Simulation summary

formula, symmetry, functional, modulus of rigidity [GPa], Young's modulus of elasticity [GPa], Poisson ratio, density [g/cm3], hydrostatic bulk modulus [GPa], universal elastic anisotropy index
SnSb4Se7, P-3m1, r²SCAN+rVV10, 23.0, 57.3, 0.24, 5.91, 34.2, 1.4